First-principles data

Compound & Space group & Case & Functional & Remark & Result \\
\hline
Sc2Ge & P4/nmm & Sn substituting for Ge (SnGe), 1 in 8 & HSE06 & - & average DOS within approximately ±0.4 eV of the Fermi level 0.401 states/eV per atom \\
NiAu & P4/nmm & (110) surface, 8.0 Å film & HSE06 & - & calculated bandgap 0.00 eV \\
Ba6PN2 & C2/m & (010) slab, 8.2 Å film & PBEsol & - & calculated bandgap 0.00 eV \\
ScNbRuRh & F-43m & (110) slab, 13.4 Å film & PBEsol & doubtful & average DOS within approximately ±0.2 eV of the Fermi level 0.769 states/eV per atom \\
Cu2ZnSnSe4 & I-42m & Al substituting for Cu (AlCu), 1 in 8 & HSE06 & doubtful: it includes the strain energy of another functional's geometry & ΔE_sub 0.48 eV \\
Ta2RuN3 & P-62m & (10-10) slab, 8.9 Å film & HSE06 & - & calculated bandgap 0.00 eV \\
MgMnTeO6 & P312 & neutral Mn interstitial (Mn_{i}), 27-atom cell & r²SCAN+rVV10 & not the ground state & total magnetic moment per cell 10 μ_B; maximum atom-resolved spin moment 2.562 μ_B \\
In5AlP4As2 & Pm & Cd substituting for Al (CdAl), 1 in 4 & HSE06 & - & calculated largest eigenvalue gap in the neighborhood of the Fermi level 1.237 eV; calculated gap between the highest occupied and lowest unoccupied levels 0.000 eV \\
K2NaCrF6 & Fm-3m & (110) slab, 8.8 Å film & PBEsol & - & electron affinity χ 2.72 eV \\
PdF3 & P321 & - & optB86b-vdW & - & average DOS within approximately ±0.4 eV of the Fermi level 0.424 states/eV per atom \\
Hg4Zn2Se3Te3 & P3m1 & Cd substituting for Zn (CdZn) (next to 4 Se), 1 in 6 & MACE-MPA-0 (machine-learned potential) & - & ΔE_sub -0.25 eV \\
BaSrCaPbSe4 & P2/m & - & MACE-MPA-0 (machine-learned potential) & - & formation energy -1.65 eV/atom \\
Nb2CSe2 & R-3m & 2D sheet, 3 layers & rev-vdW-DF2 & doubtful & cleaving energy 0.46 J m-2 \\
Ca3AsP2 & P-62m & neutral N at an interstitial site (N_{i}), 36-atom cell & r²SCAN+rVV10 & - & total magnetic moment per cell 0.989 μ_B; maximum atom-resolved spin moment 0.187 μ_B \\
Ru2Co3Al5 & P4/mmm & - & HSE06 & - & average DOS within approximately ±0.2 eV of the Fermi level 0.245 states/eV per atom \\
Sc3InAl3N7 & Cm & neutral O interstitial, 42-atom cell & OFR2 & - & calculated largest eigenvalue gap in the neighborhood of the Fermi level 1.888 eV; calculated gap between the highest occupied and lowest unoccupied levels 1.888 eV \\
YSc4Pd5 & P4/mmm & Au substituting for Pd (AuPd) (site 2 of 3), 1 in 20 & r2SCAN & - & ΔE_sub 0.03 eV \\
Co2Ag3Cu3 & C2/m & - & HSE06 & - & net magnetic moment μ 0.49 μB per atom \\
Y8Sb3Te4S & R-3m & Mn substituting for Sb (MnSb), 1 in 6 & r2SCAN & - & lattice constant a 8.586 Å; length of lattice vector c 21.40 Å; ⟨d⟩ from the doped site to its 6 NNs 2.649 Å; atomic volume change ΔΩ/Ω_0 -0.388 % \\
Ta5W4Zn & P4/mmm & - & SevenNet-l3i5 (machine-learned potential) & without LO-TO splitting & ω_max(Γ) 190 cm⁻¹ \\
Hg6Zn5CdSe4Te8 & Fmm2 & - & SOGGA & doubtful: it includes the strain energy of another functional's geometry & formation energy -0.26 eV/atom \\
RhSbS & P213 & (001) surface, 12.0 Å film & sX-LDA & - & electron affinity χ 4.80 eV \\
ScCuSnSe2Te & Cmcm & (010) slab, 13.4 Å film & PET-OMat-S (machine-learned potential) & - & surface formation energy 0.11 J m-2 \\
Mn2GeBr6 & C2/m & 2D sheet, 1 layer & HSE06 & - & net magnetic moment μ 1.11 μB per atom \\